Simulation summary

r2SCAN+D3(BJ) run on Sn2GeS2Se4, freestanding sheet (remark: doubtful: it includes the strain energy of another functional's geometry) finished: mixing energy relative to isostructural Sn3S2Se4 and Ge3S2Se4 sheets = 9.874 meV atom⁻¹